First-principles data

We ran WC on Ni$_{2}$Co$_{3}$Al$_{3}$ in P4mm and found that its net magnetic moment μ is 0.43 μB/atom.
We ran HSEsol on Cd2MnZnS4 in Cm and found that its net magnetic moment μ is 0.62 μB/atom.
When hedenbergite (CaFeSi$_{2}$O$_{6}$) (uniaxial [001] strain of -0.75%) is calculated with PBEsol, the net magnetic moment μ is 0.40 μB/atom.
We ran WC on Mn$_{2}$Co$_{4}$InAl in R$\bar{3}$m and found that its net magnetic moment μ is 1.04 μB/atom.
When TiCd$_{2}$ in P6$_{3}$/mmc (keeping the TiZn$_{2}$ lattice) is calculated with LAK, the net magnetic moment μ is 0.43 μB/atom.
When Pb$_{2}$TiVS$_{6}$ in Pmm2 (biaxial ε$_{∥}$ = -0.8%, (001) plane) is calculated with HSE06, the net magnetic moment μ is 0.10 μB/atom.
We ran PBEsol on PdCoPt$_{3}$Ni$_{3}$ in P$\bar{4}$m2 and found that its net magnetic moment μ is 0.69 μB/atom.
We ran optB88-vdW on CoCu in P3m1 and found that its net magnetic moment μ is 0.77 μB/atom.
We ran vdW-DF on RhCo in P-6m2 and found that its net magnetic moment μ is 1.29 μB/atom.
We ran PBE+U on Fe5PO8 in C2 and found that its net magnetic moment μ is 0.00 μB/atom.
When K$_{2}$OsH$_{5}$Br in I4mm is calculated with HSE06 (remark: not the ground state), the net magnetic moment μ is 0.22 μB/atom.
We ran PBEsol on MnHg$_{2}$Sn$_{2}$ in Fmmm and found that its net magnetic moment μ is 0.18 μB/atom.